Calculated properties

With MACE-MPA-0 (machine-learned potential), we obtain for Hf3V2In (space group Cmmm) a minimum optical phonon frequency ω_min at the Γ point (imaginary modes negative) of 51.41 cm-1.
Calculations on Hg₂Se₃TeZn₂ (space group Cm) (-1.2% biaxial strain in the (001) plane) with Stillinger-Weber (force field) yield a minimum optical phonon frequency ω_min at the Γ point (imaginary modes negative) of 52.93 cm-1.